DFT results

rev-vdW-DF2 predicts that HCOOH* → CHOH* + O* on Ir(111) precovered with 3.9 CO/nm² (in-plane cell area 1.03 nm²) (remark: this method missed its lab check on clean surfaces' barriers) has an Ea from the adsorbed reactant of 1.06 eV, an Ea,rev (from separately adsorbed products) of 0.74 eV, an apparent activation barrier, referenced to the gas-phase reactant of 0.39 eV and an ETS(covered) − ETS(clean), both relative to the gas phase of 0.23 eV.
r2SCAN+rVV10//rev-vdW-DF2 predicts that the surface reaction BH3_ads → BH2_ads + H_ads on Rh(211) with 5.6 × 10¹⁴ cm⁻² of preadsorbed Cl (in-plane cell area 1.07 nm²) (remark: the same calculation in rev-vdW-DF2 missed its lab check on clean surfaces' barriers; the slab's lower magnetic state isn't used) has an Ea from the adsorbed reactant of 0.23 eV, an Ea,rev (from separately adsorbed products) of 0.69 eV and an ETS(covered) − ETS(clean), both relative to the gas phase of 0.71 eV.
optB88-vdW//rev-vdW-DF2 gives (CH3)3CNH2* → CH3C(CH2)(CH3)NH2* + H* on Mo(110) precovered with 1.7 C6H6/nm² (in-plane cell area 1.75 nm²) (remark: the same calculation in rev-vdW-DF2 missed its lab check on clean surfaces' barriers) an Ea from the adsorbed reactant of 0.70 eV.
r2SCAN+rVV10//rev-vdW-DF2 gives HCOOH* → CHOH* + O* on Ru(0001) precovered with 1.3 dmpd nm⁻² (1.59 nm² cell, dmpd: 2,4-dimethylpentadienyl) (remark: the same calculation in rev-vdW-DF2 missed its lab check on clean surfaces' barriers) an Ea from the adsorbed reactant of 0.61 eV.